Computed values

| Crystal | Case | Theory | Remark | Result |
|---|---|---|---|---|
| gaseous Mn(C5Me5)2 | - | PBE0-D3(BJ) | - | permanent dipole moment 0.00 D; highest occupied molecular orbital (HOMO) energy -4.80 eV; theoretical HOMO/LUMO gap, ΔEH-L 4.04 eV; ZPE 1169.5 kJ/mol; S° at T = 298 K 688 J/(mol K); harmonic wavenumber of the strongest infrared band 3035 cm^-1 |
| bare alpha-Al₂O₃ (0001) | C atom (in C2H5; bonded to 2 H and C, and to Al of the surface) of reacted ZnEt2 (split into C2H5Zn (on O) and C2H5 (on Al)), coverage 0.73 per nm² | r2SCAN ΔSCF on r2SCAN+rVV10 geometries | not checked against measurements; other products may be lower | core-level C 1s binding-energy shift (relative to C bonded to 2 H, C and Zn in gaseous ZnEt2) -1.72 eV; initial-state part of the C 1s shift (relative to C bonded to 2 H, C and Zn in gaseous ZnEt2) -1.00 eV; final-state (screening) part of the C 1s shift (relative to C bonded to 2 H, C and Zn in gaseous ZnEt2) -0.72 eV |
| amorphous In-Ga-Zn oxide (In:Ga:Zn = 1:1:2) | In atom (bonded to 6 O; 3.52 Å from the defect) at an O vacancy holding one H (charge -1; as H on metal; the missing O was bonded to 2 Ga and 1 Zn; nearest metals Ga at 1.6 Å, Zn at 2.0 Å, In at 3.0 Å, Zn at 3.2 Å and Zn at 3.4 Å) | r2SCAN meta-GGA | such values missed their lab check, which had only other elements; a learned potential made the glass; it may ionize in a larger cell; metals trap two of the electrons, and in HSE06 such forms are almost never as stable as charge +1; includes a lasting rearrangement of the glass | ¹¹⁵In quadrupolar coupling constant C_Q 192 MHz; quadrupole asymmetry parameter η 0.15 |
| substitutional Cr on the Mo site next to Te vacancy in freestanding 2H-MoTe₂ monolayer | - | HSE06 hybrid DFT | the spin is unsure; may be a broken-symmetry spin state; such sites, shapes and spins missed their lab check | total spin magnetization for charge state -1 1 μ_B |
| Ge:As (Fd-3m, [As] = 8.1×10²⁰ cm⁻³, 1.85% of Ge sites) | periodic array of neutral dopants, at the undoped r2SCAN lattice, no spin-orbit coupling, conduction band edge taken at L | TASK on r2SCAN geometries | not checked against measurements | electron–dopant scattering potential (rms matrix element × cell volume) for states 0.64 Å⁻¹ apart and 0.25 eV from the band edge 69 eV Å³ |
| 4H-silicon carbide | F-Ga pair (FC–GaSi), 4H polytype, charge 0, Cs symmetry, local vibrational mode: the only one, mainly a stretch of Si-F, in a phonon gap | RPBE at r2SCAN's lattice | its lab check passed, but had no case like this | harmonic wavenumber 665 cm^-1 |
| surface reaction SiClN(CH₃)₂(a) → N(CH₃)₂(a) + SiCl(a) on (Sc,Si)-terminated ScSi(010) in the c < a < b axis convention | - | rev-vdW-DF2 | a reactant or product has no intact minimum; further bonds break past the saddle | d(N–Si) at the transition state for the bond being cleaved 2.87 Å; abs(ν_imag) at the TS, rigid slab 103 cm^-1; Bader charge on the adsorbate in the transition state (net) -1.35 e |
| bare Si(001)-(2×1) surface, biaxial strain −3.0% | reaction P (second layer) + Si (top layer) → P (top layer) + Si (second layer) (direct exchange between the top two layers; the two bonded atoms swap places directly, with no adatom or vacancy to help), 2.22 nm² cell | rev-vdW-DF2//r2SCAN+rVV10 | not checked against measurements | E_rxn -0.57 eV; reaction energy into the product at the optimal site identified -0.63 eV |
| a-InGaZnO₄ containing one V_O (cooling rate = 270 K/ps) | - | HSE06 (relaxed in HSE06) + transition-state theory with r2SCAN prefactors | a learned potential made the glass; not checked against measurements | SD over samples of the activation energy for defect diffusion (charge +2, 100–400 °C) 0.28 eV |
| La-doped polar orthorhombic Hf₀.₅Zr₀.₅O₂ (Pca2₁) with La on 6.25% of cation sites and charge-compensating vacancies on 1.56% of O sites | (001) film at -3% biaxial strain, one quasi-random Hf15Zr15La2O63 cell, lowest unconstrained path found for polarization reversal in 32 formula units | HSE06 on r2SCAN+rVV10 geometries | - | theoretical energy gap (at the transition state) 5.25 eV |
| bare CoSi2(111), ending in a Si-Co-Si trilayer | etch step HCl(g) → Cl (on 1 Si) + H (on 1 Co and 1 Si) (HCl breaking its H-Cl bond), 1.10 nm² cell | transition-state theory on RPBE//r2SCAN+rVV10 | not checked against measurements | common logarithm of the reaction frequency per free site in s⁻¹ at 25 °C, gas supplied at 1 Torr -3.5; common logarithm of the reaction frequency per free site in s⁻¹ at 250 °C, gas supplied at 1 Torr -0.6; common logarithm of the reaction frequency per free site in s⁻¹ at 600 °C, gas supplied at 1 Torr 1.1 |
| gaseous GaMe3(NH3) | name: amminetrimethylgallium | PBE0-D3(BJ)//ωB97X-D3(BJ) | not checked against measurements | vertical IE 8.58 eV; adiabatic ionization energy 7.67 eV |
| gallium zinc oxide (amorphous, 1 Ga per 5 Zn) | H atom (neighbours Zn at 1.82 Å (which has 2 O), Zn at 1.83 Å (3 O), Zn at 1.86 Å (3 O); nearest O at 2.83 and 2.91 Å) at an O vacancy holding one H (charge 0; as H on metal; the missing O was bonded to 4 Zn; nearest metals Zn at 1.8 Å, Zn at 1.8 Å, Zn at 2.2 Å, Zn at 2.7 Å and Zn at 3.3 Å) | HSE06 on r2SCAN geometries | not checked against measurements; a learned potential made the glass; it may ionize in a larger cell; this form is never the stable one in HSE06 | isotropic ¹H HFCC 9.9 MHz; ¹H HFCC (smallest-magnitude principal component) 8.4 MHz; ¹H A-tensor principal value (middle by absolute value) 8.7 MHz; ¹H HFCC (largest-magnitude principal component) 12.5 MHz |
| clean TiN(100) surface | reaction [C2H3O2]* + Ru(C6H6)(chd) → [C2H3O2]Ru(C6H6)* + chd (Ru(C6H6)(chd) = (benzene)(1,3-cyclohexadiene)ruthenium) at a full inhibitor layer of acetic acid (bound by AcOH → C2H3O2* + ½ H2; 5.6 per nm²), 1.78 nm² cell | r2SCAN+rVV10 | not checked against measurements; a higher saddle may lie on the way; from a constrained structure, not a true saddle; the constraint may raise the top | energy of the transition state with respect to the separated reactants 3.85 eV; transition-state energy relative to the adsorbed state 4.46 eV |
| Si(100)-(2×1), with one H on each dimer atom | reaction Si-H* + Hf(MeCp)2Me2 → Si-Hf(MeCp)2Me* + CH4 (Hf(MeCp)2Me2 = dimethylbis(methylcyclopentadienyl)hafnium), 1.18 nm² cell | ωB97M-V//r2SCAN+rVV10 | r2SCAN+rVV10 missed its lab check on barriers; crowded by its periodic images | transition-state energy relative to the adsorbed state 1.24 eV |
| reaction Ni(EtCp)2* + H* → Ni(EtCp)* + EtCpH* on Ni-terminated δ-Ni2Si(100) (axes b < a < c) | EtCpH: 1-ethylcyclopentadiene | harmonic transition-state theory on RPBE//rev-vdW-DF2 | the path may rise further; only an estimate, as no saddle converged | log10 of the forward rate constant in site⁻¹ s⁻¹ at 200 °C and unit coverages -0.3; log10 of the forward rate constant in site⁻¹ s⁻¹ at 300 °C and unit coverages 1.9; log10 of the forward rate constant in site⁻¹ s⁻¹ at 400 °C and unit coverages 3.5; lg(k_rev/s⁻¹) at 300 °C, site-normalised, unit coverages -13.4 |